r2SCAN run on monoclinic HfO2 [P21/c], Cd_Hf center, charge state 0 (remark: such values missed their lab check) finished: initial-state O 1s binding-energy shift from the perfect crystal (one atom 3.0 Å from the defect's centre) = 2.78 eV, initial-state O 1s binding-energy shift from the perfect crystal (mean over 2 atoms 3.6 Å from the defect's centre) = -0.07 eV, initial-state O 1s binding-energy shift from the perfect crystal (one atom 4.5 Å from the defect's centre) = 3.03 eV
LAK on r2SCAN geometries run on amorphous In-Ga-Zn oxide (In:Ga:Zn = 10:1:1), O atom (bonded to 3 In; 3.57 Å from the defect) at interstitial H (charge -1; as H on metal; nearest metals In at 1.8 Å, In at 2.8 Å, Zn at 2.9 Å, Ga at 3.2 Å and In at 3.2 Å) (remark: such values missed their lab check; a learned potential made the glass; usually not the lowest form at this charge; includes a lasting rearrangement of the glass; the sign means little, as η is near 1) finished: quadrupole coupling C_Q of ¹⁷O = -4.35 MHz
r2SCAN+rVV10 run on short-circuited Rh(111)/Hf0.5Zr0.5O2(111)/Rh(111) capacitor with the film in the ferroelectric Pca2_1 phase, 6 cation planes thick, ordered alloy, fcc Rh strained to fit the film, abrupt single-domain model, polarization counted from cubic fluorite, with 1/2 O added for each outermost cation at its top interface, polarized away from the top interface, at the interface that the polarization points toward (remark: not checked against measurements) finished: distance from the film's outermost cations to the electrode's first plane = 2.77 Å, buckling of the electrode's first plane = 0.18 Å, Bader charge of the nearer half of the electrode = -0.93 e/nm², mean Bader charge of the film's outermost O = -1.25 e, greatest height of the film's O beyond its outermost cations = 0.80 Å
r2SCAN-D4/SMD//B3LYP-D4 run on aqueous oxidation of the Si-Si bond of SiH(OSiH3)(SiH3)-SiH3 (a cluster model of silicon's native oxide) by H2SO5, stepwise oxidation mechanism, with 3 additional explicit waters, etchant as a preformed complex at 1 M (remark: this method missed its lab check; the change with temperature is unreliable) finished: log10 of the Eyring rate per bond in s⁻¹ (80 °C, 1 mol/L of preassociated etchant) = -3.6, log10 of the Eyring rate per bond in s⁻¹ (130 °C, 1 mol/L of preassociated etchant) = -2.7
RPBE//rev-vdW-DF2 run on H2 adsorbed on Mo(110) precovered with 3.6 PF3 per nm², 1.12 nm² cell (remark: the same calculation in rev-vdW-DF2 missed its lab check on clean surfaces; it may split as it lands) finished: adsorption energy (negative if bound) = -0.53 eV
ωB97X-D3(BJ) run on the reactant complex of the gas-phase ligand exchange PtH3F3 + AlH3 → PtH4F2 + AlH2F, triplet finished: F-Al distance (additional bond between the two reactants) = 1.75 Å, total Hirshfeld charge on the first reactant's atoms = -0.39 e, net spin population on the first reactant's atoms = 0.06
r2SCAN+rVV10 on rescaled PBEsol geometries run on cubic TiN [Fm-3m], triangular-microfaceted close-packed step (B step) between Ti-terminated (111) terraces, unreconstructed single-layer step, vicinal (331) surface, terrace width 6.0 Å, second most stable edge termination in PBEsol at mid-range chemical potentials, lowest-coordinated atom Ti (CN 2), deficit of 0.33 N atoms per period relative to bulk and terraces (remark: this method missed its lab check; run without spin, though a magnetic state lies lower; the unreconstructed terrace may be unstable against steps) finished: step formation energy per period (chemical potentials midway between the pure elements' limits) = 900 meV, step formation energy per length (chemical potentials midway between the pure elements' limits) = 300.6 meV/Å, step formation energy per period (Ti-rich, at pure Ti's chemical potential) = 218 meV, step formation energy per period (N-rich, at pure N's chemical potential) = 1582 meV
HSE06 run on tetragonal ordered Ga0.5Al0.5Sb [P-4m2], Zr_Al center, chemically ordered alloy (remark: this method missed its lab check on levels) finished: zero phonon line (hole capture at charge 0) = 0.58 eV, relaxation energy (hole capture at charge 0) = 0.07 eV, emission peak if radiative (hole capture at charge 0) = 0.52 eV, emission width at 300 K (hole capture at charge 0) = 0.14 eV
HSE06 run on corundum (Al2O3), Ru_i center, charge -1, spin 1/2, about C1 symmetry, nucleus: Al with 4 O at 1.78 to 2.00 Å and 1 Ru at 2.28 Å, 2.28 Å from the atom with the most spin (remark: this charge is never the stable one) finished: quadrupole coupling eQVzz/h of ²⁷Al = -10.4 MHz, field-gradient asymmetry η = 0.47, net spin on the atom (in its Voronoi cell) = -0.009 electrons, net s spin on the atom (in its PAW sphere) = -0.002 electrons, net p spin on the atom (in its PAW sphere) = -0.004 electrons, net d spin on the atom (in its PAW sphere) = -0.001 electrons
PBEsol on HSE06 geometries run on 4H-SiC, Mg_Si–P_C, 4H polytype, +2 charge state, spin-3/2, both on k sites (C and Si), roughly C3v symmetry (remark: such values missed their lab check; not corrected for spin contamination) finished: zero-field splitting D (spin-spin part only) = 321 MHz, size of the zero-field splitting E (spin-spin part only) = 0.00 MHz
rev-vdW-DF2 run on the reaction Cu(P(CH3)3)(acac)* → Cu(CH3C(O)CHC(CH2)O)(P(CH3)3)* + H* on Al-terminated θ-CuAl2(001) precovered with 16.4 H per nm², 1.83 nm² cell, acac: acetylacetonate (remark: this method missed its lab check on clean surfaces' barriers; the surface itself rearranges; a bond is so stretched that an adsorbate may be little more than its pieces; the layer rearranges into a higher form than its reference, and a lower one may exist; an adsorbed state may be short-lived; it may split as it lands; may include a further rebuilding of the surface; a lower path, on which other bonds change too, may exist) finished: activation barrier from the adsorbed reactant = 1.93 eV
PBEsol run on quartz-type GeO2, Br_i center, minimum-energy geometry along the jump path (remark: a rival form or path lies close; not checked against measurements) finished: lowest principal value of the elastic dipole (positive if it expands the crystal) (charge -1, Fermi level at the valence band top) = 6.8 eV, middle principal value of the elastic dipole (positive if it expands the crystal) (charge -1, Fermi level at the valence band top) = 8.3 eV, highest principal value of the elastic dipole (positive if it expands the crystal) (charge -1, Fermi level at the valence band top) = 12.0 eV
LDA run on antipolar orthorhombic (Pbca) ZrO2 with Sr on 3.12% of the cation sites and Ta on 6.25% of the cation sites, stress-free, one quasi-random Zr29Ta2SrO64 cell (remark: not checked against measurements) finished: shortest edge of the pseudocubic cell = 4.992 Å, middle edge of the pseudocubic cell = 5.038 Å, longest edge of the pseudocubic cell = 5.214 Å
RPBE on rescaled r2SCAN geometries run on one additional Cl atom incorporated in an amorphous Al60Ti40 matrix, averaged over cells, excluding ZPE (remark: not checked against measurements; the chain of hops may not join up in DFT; for H in metallic glasses such barriers are mostly above the measured ones; a learned potential made the glass) finished: activation energy of permeation (per atom, from Cl2 gas) = 1.66 eV
r2SCAN+rVV10 run on polar Pca2₁ phase of HfO2 with 3.12 cat.% Mg and 6.25 cat.% Ta, zero stress, single Hf29Ta2MgO64 SQS, homogeneous polarization switching via Pbcm, O ions crossing the cation planes finished: volume per cation site (at the transition state) = 32.11 Å³, calculated band gap (at the transition state) = 4.24 eV
r2SCAN on HSE06 geometries run on β-Si3N4, Si_N–Ti_Si, net charge 0, electron spin 1/2, host N site with 3 bonds to Si averaging 1.73 Å, symmetry close to Cs finished: net spin on all the N atoms = 0.09 electrons, net spin on all the Si atoms = 0.07 electrons, net spin on all the Ti atoms = 0.85 electrons
r2SCAN+rVV10 run on borosilicate glass (BSG) with 4 B atoms per 15 Si atoms (Si30B8O72 cell), reaction B-O + HCl → B-Cl + H-O of one molecule with one B-O bond, one site chosen for a low-lying TS, bond length 1.37 Å, attacked B neighbors: 3 O, leaving O neighbors: 1 B + 1 Si, B–O–Si angle: 130° (remark: not checked against measurements; the glass is a bond-switching model) finished: energy of the molecule beside the bond before it reacts (relative to the free gas and the empty glass) = -0.46 eV
RPBE//rev-vdW-DF2 run on CCHC* dissociation into CHC* and C* on Rh(211) with 19.7 preadsorbed O atoms per nm², supercell area of 1.07 nm² (remark: the surface itself rearranges; may include a further rebuilding of the surface) finished: energy of the transition state less that on the clean surface, both relative to the gas = 3.52 eV
BEEF-vdW on rev-vdW-DF2 geometries run on adsorbate-free Al(111) surface, ordered monolayer of the thiol C11H24S (R-SH → RS* + ½ H2, R = undecyl), 2-molecule cell, 4.15 molecules/nm² (remark: not checked against measurements) finished: work function of the uncoated surface = 4.27 eV
r2SCAN run on diffusion of the pair of substitutional P and a vacancy on Si sites along the Σ5 (310)[001] symmetric tilt grain boundary in fluorite CoSi2 (remark: not checked against measurements; a lower path may exist) finished: migration barrier (along [1-30]) = 3.22 eV
r2SCAN run on hexagonal Ti [P63/mmc], substitutional Hf on the Ti site at the maximum of the generalized stacking fault energy (GSFE) curve for 1/3[-12-10] slip on the (10-10) plane (remark: this method probably overstates the magnetism) finished: distance from Hf to its nearest atom (on the site nearest the fault plane) = 2.753 Å, distance from Hf to its nearest atom (far from the fault) = 2.916 Å
r2SCAN run on amorphous In-Ga-Zn oxide (In:Ga:Zn = 1:4:1), O atom (neighbours Ga at 1.98 Å (which has 5 O), Zn at 1.98 Å (4 O), Zn at 2.01 Å (4 O), In at 2.31 Å (5 O); 2.42 Å from the defect) at an O vacancy with one H 4.3 Å away (charge 0; as H on metal; the missing O was bonded to 3 Ga; the metals nearest to the vacant site are Ga at 1.7 Å, Zn at 2.0 Å, In at 2.1 Å, Ga at 3.1 Å and Zn at 3.4 Å) (remark: not checked against measurements; a learned potential made the glass; this form is never the stable one in HSE06) finished: isotropic ¹⁷O hyperfine coupling = -36.0 MHz, principal ¹⁷O hyperfine value (smallest in size) = -27.1 MHz, principal ¹⁷O hyperfine value (middle in size) = -27.4 MHz, principal ¹⁷O hyperfine value (largest in size) = -53.5 MHz
RPBE on rescaled r2SCAN geometries run on Ti5Si3 [P63/mcm], interstitial He, under 1 bar of He, if no compound forms (remark: not checked against measurements) finished: log10 of the solubility in He atoms per host atom (100 °C) = -39.8, log10 of the solubility in He atoms per host atom (400 °C) = -25.1, log10 of the solubility in He atoms per host atom (800 °C) = -18.3
r2SCAN run on amorphous Ga-Zn-O with Ga:Zn = 1:5, Ga atom (neighbours O at 1.81, 1.86, 1.91, 2.07 and 2.15 Å; nearest metal Ga at 2.79 Å; 2.67 Å from the defect) at interstitial H (charge +1; as a hydroxyl; nearest metals Zn at 2.5 Å, Zn at 2.5 Å, Ga at 2.7 Å, Zn at 2.9 Å and Zn at 3.3 Å) (remark: not checked against measurements; a learned potential made the glass; without the cell's charged background, about 0.2 eV higher per unit of positive charge; with the core hole its sign may differ) finished: initial-state Ga 1s binding-energy shift (relative to its element's mean in the defect-free film) = 0.60 eV, initial-state Ga 1s binding-energy shift (relative to the same atom without the defect) = 0.51 eV
r2SCAN+rVV10//rev-vdW-DF2 run on HCN adsorbed on Al/Cu-terminated η2-CuAl(001) (axes b < c < a) (remark: the same calculation in rev-vdW-DF2 missed its lab check on binding energies) finished: harmonic free energy of adsorption at 10 Pa (200 °C) = -0.15 eV, harmonic free energy of adsorption at 10 Pa (300 °C) = 0.10 eV, harmonic free energy of adsorption at 10 Pa (400 °C) = 0.34 eV
a mean-field microkinetic model on optB88-vdW//rev-vdW-DF2 (worse than guessing on published processes) run on thermal TiF4–SiH4–H2 ABC ALD cycle for TiSi2 on the Si/Ti-terminated (131) face of C54-TiSi2 (a < b < c), doses: 10 Pa for 2 s then 100 Pa for 10 s then 100 Pa for 10 s, with 5 s purges (remark: this model missed its lab check; some by-products' volatility is assumed; saturation is unsure, as dense layers rebuild the surface; self-limited growth; the outcome rests on a by-product's vapour pressure, which is very unsure) finished: net Si growth per cycle (400 °C) = 1.1 atoms/nm², net Ti growth per cycle (400 °C) = 0.56 atoms/nm²
RPBE on rescaled rev-vdW-DF2 geometries run on subsurface interstitial H under the Ru(10-11) surface, the most weakly bound atom of an adsorbed layer of 15.1 H atoms/nm² (10 per cell), with the others left on the surface, most stable site 2.15 to 4.3 Å deep (remark: the same calculation in rev-vdW-DF2 missed its lab check on pure metals) finished: energy relative to H on the surface = 0.72 eV
DD-r2SCAN run on wurtzite GaN, Mg_Ga–Zn_Ga, lowest-energy structure taken separately for each charge (remark: not checked against measurements) finished: relaxation volume (charge 0) = 5.0 Å³, slope of the formation energy with tensile biaxial strain in the (001) plane (charge 0) = -107 meV/%, slope of the formation energy with tensile strain under uniaxial stress along [100] (charge 0, minimum over orientations) = -50 meV/%, slope of the formation energy with tensile strain under uniaxial stress along [100] (charge 0, maximum over orientations) = -7 meV/%
r2SCAN run on rhombohedral perovskite LaAlO3, Hf_Al–N_O, charge +2, C1 symmetry, atom: the defect's N, with 1 O, 1 Al, 1 Hf and 3 La as neighbours finished: on-site force constant (stiffest axis, with all other atoms held) = 32.6 eV/Å², on-site force constant (middle axis, with all other atoms held) = 12.3 eV/Å², on-site force constant (softest axis, with all other atoms held) = 9.60 eV/Å²
rev-vdW-DF2 run on Fe_5 on single-layer WS2, most stable cluster geometry obtained, surface reaction not included (remark: the same calculation in r2SCAN+rVV10 missed its lab check; rests on an intact structure that is metastable against reacting with the surface) finished: energy to split into adsorbed clusters of 3 and 2 atoms = 2.57 eV
PBEsol on HSE06 geometries run on monoclinic IGZO [P2/m], technetium dopant on a gallium site, Ga and Zn ordered in rows, charge 0, spin 2, about Cs symmetry, nucleus: Tc with 5 O at 2.00 to 2.20 Å, part of the defect and with the most spin (remark: not checked against measurements) finished: quadrupole coupling eQVzz/h of ⁹⁹Tc = 12.5 MHz
r2SCAN run on amorphous mixed oxide of indium, gallium and zinc in the atomic proportions 2:1:3, In atom (bonded to 5 O; 3.79 Å from the defect) at interstitial H (charge -1; as H on metal; nearest metals Zn at 1.7 Å, In at 1.9 Å, Zn at 2.9 Å, Zn at 3.4 Å and Ga at 3.5 Å) (remark: such values missed their lab check, which had only other elements; a learned potential made the glass; usually not the lowest form at this charge; includes a lasting rearrangement of the glass) finished: quadrupole coupling C_Q of ¹¹⁵In = -308 MHz, field-gradient asymmetry η = 0.23